Calculated properties

Q: What does r2SCAN give for an In atom (bonded to 6 O; 3.92 Å from the defect) at an O vacancy holding two H (charge 0; as two H on metals; the missing O was bonded to 2 In and 2 Ga; nearest metals In at 1.9 Å, Ga at 2.1 Å, In at 2.1 Å, Ga at 2.9 Å and Ga at 3.4 Å) in In-Ga-O in the amorphous phase (In:Ga at. ratio 2:1) (remark: such values missed their lab check, which had only other elements; a learned potential made the glass; includes a lasting rearrangement of the glass)?
A: The nuclear quadrupole interaction constant C_Q(¹¹⁵In) is 206 MHz and the quadrupolar asymmetry parameter η<sub>Q</sub> is 0.30.

Q: What does r2SCAN+rVV10 give for the removal of one surface atom as NH3(g) on β-Si<sub>3</sub>N<sub>4</sub>(0001) (6.0 OH/nm², 6.0 NH/nm²) after uptake of 5.3 HCl/nm² (simulation cell with a 1.50 nm² cross-section parallel to the surface) (remark: not checked against measurements; a rebuilt layer, which a real surface needn't reach; an upper bound; the starting surface has a lower form)?
A: The removal energy of the most easily removed site found, with surface species providing any ligands is 2.00 eV.

Task: estimate the r2SCAN on HSE06 geometries result for an arsenic-for-gallium substitution in cubic GaP (charge -1, spin 1/2, about C3v symmetry, nucleus: As with 3 P at 2.40 to 2.42 Å, part of the defect and with the most spin) (remark: the isotropic part lacks core polarization; in a test radical the isotropic part was over 25% off the all-electron value).
Answer: Fermi contact hyperfine constant of ⁷⁵As 1473 MHz and b(⁷⁵As) (anisotropic hf term, A∥ = a + 2b) 113 MHz

Q: What does HISS give for the gallium vacancy neighboring a magnesium-for-gallium substitution in monoclinic Ga<sub>2</sub>O<sub>3</sub> (4-fold O-coordinated Ga site (mean distance 1.84 Å) and 4-fold O-coordinated Ga site (mean distance 1.84 Å), total magnetic moment 2 μB for q = +2 and 1 μB for q = +1) (remark: the same atoms are lower as another defect; from an extrapolated curve; such barriers missed their lab check, and real ones can be far lower)?
A: The classical electron capture barrier at charge +2 from the configuration coordinate diagram is 1.14 eV.